Simulation summary

| Formula | Symmetry | Method | Energy of formation [eV/atom] |
|---|---|---|---|
| PbZn₇Ga₁₆Ge₈N₃₂ | #121 | r²SCANh | -0.4 |
| Co₁₆FeGe₇O₃₂ | #8 | HSE06 | -1.6 |